| formula | symmetry | case | theory | E_surf [J m-2] |
|---|---|---|---|---|
| Sr2Pd2Al(100) | Fdd2, orthorhombic | 7.7 Å thick layer | DFT (PBEsol) | 0.96 |